Computed values

| formula | space group | system | theory | remark | substitution energy [eV] |
|---|---|---|---|---|---|
| CoTa$_4$P | P4/mcc, #124 | carbon dopant on a phosphorus site, on 1 of 4 sublattice sites | r²SCAN | - | 2.45 |
| Pt$_2$TiSe$_3$Te$_3$ | P3m1, #156 | bismuth dopant on a tellurium site (site 3 of 3), on 1 of 12 sublattice sites | r2SCAN+D3(BJ) | - | 0.27 |
| GaNi$_3$Ca$_2$Si$_4$ | C222, #21 | silver dopant on a nickel site (4-fold site), on 1 of 9 sublattice sites | r2SCAN+rVV10 | - | 0.63 |
| FeMnAs | F-43m, #216 | molybdenum dopant on a manganese site, on 1 of 8 sublattice sites | optB86b-vdW | doubtful: it includes the strain energy of another functional's geometry | -0.75 |